Calculations on Np₃K₄RbO₁₂ (space group I4/mmm, tetragonal) with r²SCAN+U yield an electrons per atom (filled shells, Np 5f) of 3.6, a band centre from the valence band top (filled shells, Np 5f) of -1.61 eV, an electrons per atom (filled shells, O 2p) of 4.6 and a band centre from the valence band top (filled shells, O 2p) of -2.12 eV.
Calculations on In₃PdSr₃ (space group C2/m, monoclinic) with DFT-r2SCAN yield an electrons per atom (filled shells, Pd 4d) of 9.5, a band centre from the Fermi level (filled shells, Pd 4d) of -2.96 eV, an electrons per atom (filled shells, In 5s) of 1.5, a band centre from the Fermi level (filled shells, In 5s) of -5.28 eV, an electrons per atom (filled shells, In 5p) of 2.6 and a band centre from the Fermi level (filled shells, In 5p) of -1.56 eV.
With DFT-r2SCAN, we obtain for ZnPt₆Fe (space group P4/mmm, tetragonal) an electrons per atom (filled shells, Fe 3d) of 6.4, a band centre from the Fermi level (filled shells, Fe 3d) of -4.17 eV, an electrons per atom (filled shells, Pt 5d) of 9.0, a band centre from the Fermi level (filled shells, Pt 5d) of -3.53 eV, an electrons per atom (filled shells, Zn 3d) of 10 and a band centre from the Fermi level (filled shells, Zn 3d) of -7.22 eV.
With r²SCAN+U, we obtain for FeAg₂Rb₃F₉ (space group P-3m1, trigonal) an electrons per atom (filled shells, F 2p) of 5.7 and a band centre from the Fermi level (filled shells, F 2p) of -4.25 eV.
Calculations on HfNp₂UN₄ (space group P2/m, monoclinic) with DFT-r2SCAN yield an electrons per atom (filled shells, Np 5f) of 4.0, a band centre from the Fermi level (filled shells, Np 5f) of -1.11 eV, an electrons per atom (filled shells, Hf 5d) of 2.1, a band centre from the Fermi level (filled shells, Hf 5d) of -3.71 eV, an electrons per atom (filled shells, N 2p) of 3.8 and a band centre from the Fermi level (filled shells, N 2p) of -4.23 eV.
With r²SCAN+rVV10, we obtain for K₈HI₄Cl₃ (space group R-3m, rhombohedral) an electrons per atom (filled shells, Cl 3p) of 5.8 and a band centre from the valence band top (filled shells, Cl 3p) of -2.49 eV.
Calculations on Pt₄Rh₃Cr₂ (space group C2/m, monoclinic) with DFT-r2SCAN yield an electrons per atom (filled shells, Cr 3d) of 4.9, a band centre from the Fermi level (filled shells, Cr 3d) of -2.10 eV, an electrons per atom (filled shells, Rh 4d) of 8.2, a band centre from the Fermi level (filled shells, Rh 4d) of -2.80 eV, an electrons per atom (filled shells, Pt 5d) of 8.9 and a band centre from the Fermi level (filled shells, Pt 5d) of -3.87 eV.
Calculations on Ag₅ICl₈ (space group I-4m2, tetragonal) with r²SCAN+rVV10 yield an electrons per atom (filled shells, Ag 4d) of 9.8, a band centre from the valence band top (filled shells, Ag 4d) of -2.40 eV, an electrons per atom (filled shells, I 5p) of 4.1, an electrons per atom (filled shells, Cl 3p) of 5.5 and a band centre from the valence band top (filled shells, Cl 3p) of -2.97 eV.
With DFT-r2SCAN, we obtain for Ga₆Ru₅Sc (space group Immm, orthorhombic) an electrons per atom (filled shells, Sc 3d) of 1.9, a band centre from the Fermi level (filled shells, Sc 3d) of -2.56 eV, an electrons per atom (filled shells, Ru 4d) of 7.5, a band centre from the Fermi level (filled shells, Ru 4d) of -2.27 eV, an electrons per atom (filled shells, Ga 4s) of 1.0 and a band centre from the Fermi level (filled shells, Ga 4s) of -7.61 eV.
With DFT-r2SCAN, we obtain for InHfCo₂ (space group Fm-3m, cubic) an electrons per atom (filled shells, Co 3d) of 7.8, a band centre from the Fermi level (filled shells, Co 3d) of -2.23 eV, an electrons per atom (filled shells, Hf 5d) of 3.3, a band centre from the Fermi level (filled shells, Hf 5d) of -2.63 eV, an electrons per atom (filled shells, In 5s) of 1.1 and a band centre from the Fermi level (filled shells, In 5s) of -7.00 eV.
With DFT-r2SCAN, we obtain for CsNa4Hg3F12 (space group Im-3) an electrons per atom (filled shells, Cs 5p) of 5.9, a band centre from the Fermi level (filled shells, Cs 5p) of -5.55 eV, an electrons per atom (filled shells, Hg 5d) of 9.7, a band centre from the Fermi level (filled shells, Hg 5d) of -4.86 eV, an electrons per atom (filled shells, F 2p) of 5.7 and a band centre from the Fermi level (filled shells, F 2p) of -2.48 eV.
Calculations on Zn2FeWO6 (space group P21/c) with r²SCAN+U yield an electrons per atom (filled shells, Zn 3d) of 9.9, a band centre from the valence band top (filled shells, Zn 3d) of -5.79 eV, an electrons per atom (filled shells, Fe 3d) of 6.1, a band centre from the valence band top (filled shells, Fe 3d) of -3.24 eV, an electrons per atom (filled shells, W 5d) of 3.0 and a band centre from the valence band top (filled shells, W 5d) of -5.75 eV.